First-principles data

MgAg2Ga5 (space group Pbam, orthorhombic)
functional: PBEsol
density of states N(E) averaged over approximately EF ± 0.4 eV: 0.334 states/eV per atom